DFT results

bare Al(111), ordered monolayer of the carboxylic acid C19H38O2 (R-COOH → RCOO* + ½ H2, R = octadecyl), 4.84 molecules per nm², 1 per cell | BEEF-vdW on rev-vdW-DF2 geometries (remark: this kind of calculation missed its lab check; such changes were mostly too negative; a thicker slab binds a little more weakly) | change in work function after coating (Δφ) -1.83 eV